| Compound | Space group | Method | Remark | Result |
|---|---|---|---|---|
| Au1 La5 | #123 | SevenNet-0 (machine-learned potential) | - | elastic constant C44 4.22 GPa; Poisson's ratio (Hill average) 0.430; longitudinal speed of sound in a polycrystal 2.342 km/s; transverse speed of sound in a polycrystal 0.820 km/s; elastic Debye temperature 85.45 K |
| Co8 Fe1 Ni3 | #162 | MEAM (force field) | - | elastic constant C44 78.30 GPa; Poisson's ratio (Hill average) 0.320; longitudinal speed of sound in a polycrystal 6.095 km/s; transverse speed of sound in a polycrystal 3.134 km/s; elastic Debye temperature 468.4 K |
| Ag2 Cu1 Y3 | #123 | PET-OMAD-S (machine-learned potential) | - | elastic constant C44 36.00 GPa; Poisson's ratio (Hill average) 0.315; longitudinal speed of sound in a polycrystal 3.976 km/s; transverse speed of sound in a polycrystal 2.065 km/s; elastic Debye temperature 245.6 K |
| Fe3Ir | R-3m | SevenNet-l3i5 (machine-learned potential) | - | elastic constant C44 59.63 GPa; Poisson's ratio (Hill average) 0.398; longitudinal speed of sound in a polycrystal 4.926 km/s; transverse speed of sound in a polycrystal 2.027 km/s; elastic Debye temperature 299.4 K |
| Co1 Pt1 W2 | #139 | EAM (force field) | - | elastic constant C44 78.61 GPa; Poisson's ratio (Hill average) 0.423 |
| Li2RaGeSe4 | I-42m | PET-MAD-S 1.6 (machine-learned potential) | - | elastic constant C44 17.09 GPa; Poisson's ratio (Hill average) 0.328; longitudinal speed of sound in a polycrystal 3.568 km/s; transverse speed of sound in a polycrystal 1.804 km/s; elastic Debye temperature 199.6 K |
| Li2CdSiS4 | I-4 | PET-OMAD-S+D3(BJ) (machine-learned potential) | - | elastic constant C44 25.68 GPa; Poisson's ratio (Hill average) 0.333; longitudinal speed of sound in a polycrystal 4.850 km/s; transverse speed of sound in a polycrystal 2.425 km/s; elastic Debye temperature 300.6 K |
| Ni2CuIn2 | P3m1 | SevenNet-0 (machine-learned potential) | - | elastic constant C44 28.20 GPa; Poisson's ratio (Hill average) 0.387; longitudinal speed of sound in a polycrystal 4.252 km/s; transverse speed of sound in a polycrystal 1.824 km/s; elastic Debye temperature 243.0 K |
| Al1 B1 P1 Sb1 | #156 | r²SCAN | - | elastic constant C44 46.88 GPa; Poisson's ratio (Hill average) 0.218; longitudinal speed of sound in a polycrystal 6.631 km/s; transverse speed of sound in a polycrystal 3.980 km/s; elastic Debye temperature 486.7 K |
| Co4NiIn5 | P4/mmm | r²SCAN | doubtful | elastic constant C44 82.89 GPa; Poisson's ratio (Hill average) 0.290; longitudinal speed of sound in a polycrystal 4.716 km/s; transverse speed of sound in a polycrystal 2.566 km/s; elastic Debye temperature 345.0 K |
| Ni2 Pd1 Si4 | #166 | SevenNet-l3i5 (machine-learned potential) | - | elastic constant C44 46.60 GPa; Poisson's ratio (Hill average) 0.418; longitudinal speed of sound in a polycrystal 5.727 km/s; transverse speed of sound in a polycrystal 2.151 km/s; elastic Debye temperature 302.7 K |
| ordered Cd0.4Zn0.6S0.2Te0.8 | #160 | Stillinger-Weber (force field) | - | elastic constant C44 21.12 GPa; Poisson's ratio (Hill average) 0.321; longitudinal speed of sound in a polycrystal 3.784 km/s; transverse speed of sound in a polycrystal 1.942 km/s; elastic Debye temperature 212.2 K |
| Cu4 Mg1 P2 | #136 | MACE-MPA-0 (machine-learned potential) | - | elastic constant C44 35.14 GPa; Poisson's ratio (Hill average) 0.355; longitudinal speed of sound in a polycrystal 5.037 km/s; transverse speed of sound in a polycrystal 2.385 km/s; elastic Debye temperature 332.9 K |
| ordered Ti0.5Zr1.5Pd | #99 | PET-OMAD-S (machine-learned potential) | - | elastic constant C44 65.87 GPa; Poisson's ratio (Hill average) 0.387; longitudinal speed of sound in a polycrystal 4.568 km/s; transverse speed of sound in a polycrystal 1.964 km/s; elastic Debye temperature 249.9 K |
| C2 Ti1 V2 | #166 | MACE-MPA-0 (machine-learned potential) | - | elastic constant C44 100.7 GPa; Poisson's ratio (Hill average) 0.290; longitudinal speed of sound in a polycrystal 8.954 km/s; transverse speed of sound in a polycrystal 4.868 km/s; elastic Debye temperature 734.7 K |
| Mo1 Ni2 Pt1 | #139 | PET-OMat-S (machine-learned potential) | - | elastic constant C44 136.5 GPa; Poisson's ratio (Hill average) 0.333; longitudinal speed of sound in a polycrystal 5.245 km/s; transverse speed of sound in a polycrystal 2.625 km/s; elastic Debye temperature 371.5 K |